Simulation summary

Calculations on cubic MgLa2Zn [Fm-3m] with PET-MAD-S 1.6 (machine-learned potential) (remark: without LO-TO splitting) yield a highest phonon wavenumber at q = 0 (without LO–TO splitting) of 191 cm-1.